{"compound": "β-Ga2O3", "space_group": "C2/m", "system": "W on Ga's site, charge +2, spin 1/2, on the Ga site with 6 O at a mean 2.00 Å, about Cs symmetry", "method": "DD-PBE0 on HSE06 geometries", "N↑ − N↓ summed over all Ga atoms [electrons]": 0.05, "N↑ − N↓ summed over all O atoms [electrons]": 0.19, "N↑ − N↓ summed over all W atoms [electrons]": 0.76}
{"compound": "wurtzite GaN", "space_group": "P6₃mc", "system": "nitrogen-on-gallium antisite (N_Ga), q = -1, S = 1/2, approximate Cs symmetry", "method": "PBEsol on HSE06 geometries", "N↑ − N↓ summed over all Ga atoms [electrons]": 0.10, "N↑ − N↓ summed over all N atoms [electrons]": 0.90}
{"compound": "Si-I", "system": "substitutional gallium impurity adjacent to a substitutional zinc impurity (Ga_Si–Zn_Si), q = 0, S = 1/2, approximate Cs symmetry", "method": "r2SCAN on HSE06 geometries", "remark": "probably depends on the cell's size", "N↑ − N↓ summed over all Ga atoms [electrons]": 0.01, "N↑ − N↓ summed over all Si atoms [electrons]": 0.91, "N↑ − N↓ summed over all Zn atoms [electrons]": 0.08}
{"compound": "InGaZnO₄", "space_group": "P2/m", "system": "substitutional tungsten on the indium site adjacent to a missing zinc atom (W_In–v_Zn), row-type Ga/Zn arrangement, defect charge +2, spin state 1/2, In position with CN = 6 (O ligands, mean distance 2.19 Å), roughly C1-symmetric", "method": "HSE06", "remark": "not fully relaxed", "N↑ − N↓ summed over all Ga atoms [electrons]": -0.02, "N↑ − N↓ summed over all In atoms [electrons]": 0.00, "N↑ − N↓ summed over all O atoms [electrons]": 1.01, "N↑ − N↓ summed over all W atoms [electrons]": 0.00, "N↑ − N↓ summed over all Zn atoms [electrons]": 0.00}
{"compound": "zinc-blende GaP", "space_group": "F-43m", "system": "vacancy of Ga, charge -2, spin 1/2, about C3v symmetry", "method": "r2SCAN on HSE06 geometries", "N↑ − N↓ summed over all Ga atoms [electrons]": 0.08, "N↑ − N↓ summed over all P atoms [electrons]": 0.92}
{"compound": "bixbyite In₂O₃", "space_group": "Ia-3", "system": "substitutional gallium on the indium site (Ga_In), S = 1/2 center of charge +1 and roughly C1 symmetry, on the In site coordinated by 6 O at 2.18 Å on average", "method": "DD-PBE0 on HSE06 geometries", "N↑ − N↓ summed over all Ga atoms [electrons]": -0.01, "N↑ − N↓ summed over all In atoms [electrons]": -0.03, "N↑ − N↓ summed over all O atoms [electrons]": 1.03}